First-principles data

| Crystal | Space group | System | Method | Remark | Result |
|---|---|---|---|---|---|
| MgTb2Ge2 | P4/mbm, No. 127 | - | r2SCAN + SOC | The undoped crystal's own electrons and holes change the coefficient by 10 μV/K or more up to 10²¹ per cm³ at 300 K, up to 10²¹ at 600 K and up to 10²¹ at 900 K, and the second set's often at heavier doping and lower temperature too. Those values hang on the overlap, and on giving electrons and holes the same relaxation time. r2SCAN can close a real gap. In the DFT code and without spin-orbit coupling, HSE06 gives these bands no gap | relaxation-time-normalized electrical conductivity of the undoped crystal at 300 K 140 ×10¹⁸ per Ω m s; relaxation-time-normalized electrical conductivity of the undoped crystal at 600 K 140 ×10¹⁸ per Ω m s; relaxation-time-normalized electrical conductivity of the undoped crystal at 900 K 140 ×10¹⁸ per Ω m s |
| Ti3AgS6 | P-31c, No. 163 | - | DFT (r2SCAN) | - | temperature coefficient of resistivity at 300 K 0.38 % per K; electrical resistivity at 77 K 14 μΩ·cm; resistivity of a 8 nm nanowire along the most favorable of the three axes at 300 K 99 μΩ·cm; current-weighted average electron MFP ⟨ℓ⟩ at 300 K 3.3 nm; τ_Drude (300 K) 9.7 fs; electronic thermal conductivity from the Wiedemann–Franz law at 300 K 7.3 W/mK |
| Li3Al(BO3)2 | P-1 | - | DFT (r2SCAN) | - | vibrational contribution to the free energy at 50 K 103 meV per atom; vibrational contribution to the free energy at 100 K 102 meV per atom; vibrational contribution to the free energy at 200 K 97 meV per atom; vibrational contribution to the free energy at 298 K 86 meV per atom; vibrational contribution to the free energy at 600 K 25 meV per atom; vibrational contribution to the free energy at 1000 K -106 meV per atom |
| BaTiO3 | C2221 | electrons | HSE06 + SOC | - | thermopower S with 1e+18 carriers/cm³ at 300 K -463 μV/K; thermopower S with 1e+19 carriers/cm³ at 300 K -269 μV/K; thermopower S with 1e+20 carriers/cm³ at 300 K -103 μV/K; thermopower S with 1e+21 carriers/cm³ at 300 K -41 μV/K |
| MnCs3O3 | P-1, No. 2 | - | r2SCAN+U | - | V/N 23.7 Å³ per atom |
| Al3YC3 | P63/mmc, No. 194 | - | HSE06 + SOC | - | a-axis electrical conductivity per relaxation time σ/τ of the undoped material at 300 K 1.6e-05 ×10¹⁸ per Ω m s; a-axis electrical conductivity per relaxation time σ/τ of the undoped material at 600 K 0.016 ×10¹⁸ per Ω m s; a-axis electrical conductivity per relaxation time σ/τ of the undoped material at 900 K 0.21 ×10¹⁸ per Ω m s; undoped electrical conductivity over relaxation time along the c axis at 300 K 2.8e-05 ×10¹⁸ per Ω m s; undoped electrical conductivity over relaxation time along the c axis at 600 K 0.025 ×10¹⁸ per Ω m s; undoped electrical conductivity over relaxation time along the c axis at 900 K 0.28 ×10¹⁸ per Ω m s |
| RbB3N2H12 | P21/c | - | DFT (r2SCAN) | - | average vibrational frequency of the rubidium atoms 66 1/cm; average vibrational frequency of the boron atoms 665 1/cm; average vibrational frequency of the nitrogen atoms 679 1/cm; average vibrational frequency of the hydrogen atoms 1500 1/cm |
| Ag2GeP2 | I-42d, No. 122 | free carriers (electrons) | HSE06 + SOC | - | thermopower S with 1e+18 carriers/cm³ at 900 K -41 μV/K; thermopower S with 1e+19 carriers/cm³ at 900 K -167 μV/K; thermopower S with 1e+20 carriers/cm³ at 900 K -99 μV/K |
| FePtSbO6 | P-31c | - | hybrid DFT (HSE06) | - | ion-clamped dielectric constant 5.74; real part of the refractive index 2.40; optical birefringence 0.215; R (below E_g) 0.169; electronic polarizability volume 14.5 Å³ per formula unit |
| Y3InO6 | R-3 | at 300 K | DFT (r2SCAN) | - | frequency below which phonons contribute 50% of κ_L 61 1/cm; frequency below which phonons contribute 90% of κ_L 155 1/cm |
| Nb2BaF12 | P1, No. 1 | - | DFT (r2SCAN) | - | frequency of the most intense Raman mode 670 1/cm; percentage of the total Raman spectral area in the strongest line 10; scattering efficiency of the strongest Raman-active phonon 14 ×10⁻⁹ per cm per sr; total Raman efficiency S_tot 140 ×10⁻⁹ per cm per sr; orientationally averaged clamped-ion permittivity 2.20 |
| K2In2B2P4O16(OH)2 | P-1 | - | DFT (r2SCAN) | - | strongest infrared line wavenumber 1085 1/cm; maximum IR mode intensity 2942 km/mol; combined IR intensity of all vibrational modes 21526 km/mol; maximum polar-mode LO frequency ω_LO 3729 1/cm |
| Cs2Se3 | Cmc21, No. 36 | p-type carriers | HSE06 + SOC | - | thermopower S with 1e+18 carriers/cm³ at 300 K 677 μV/K; thermopower S with 1e+19 carriers/cm³ at 300 K 479 μV/K; thermopower S with 1e+20 carriers/cm³ at 300 K 284 μV/K; thermopower S with 1e+21 carriers/cm³ at 300 K 108 μV/K |
| CsNa3P4O12·4H2O | Imm2, No. 44 | - | DFT (r2SCAN) | signs depend on the cell's orientation | SHG coefficient d31 0.59 pm/V; SHG coefficient d32 -0.38 pm/V; SHG coefficient d33 0.09 pm/V |
| Ba2W3O10 | C2/m | - | r2SCAN+U and HSE06 | - | ion-clamped dielectric constant 6.09; ionic dielectric constant 30.5; real part of the refractive index 2.47; optical birefringence 0.507; R (below E_g) 0.179; electronic polarizability volume 30.7 Å³ per formula unit |
| MgBa4Si2N6 | Fddd, No. 70 | free carriers (electrons) | r2SCAN + SOC | - | (S²σ/τ)_max at T = 300 K 8.6 ×10¹⁰ W/(m K² s); (S²σ/τ)_max at T = 600 K 20 ×10¹⁰ W/(m K² s); (S²σ/τ)_max at T = 900 K 29 ×10¹⁰ W/(m K² s) |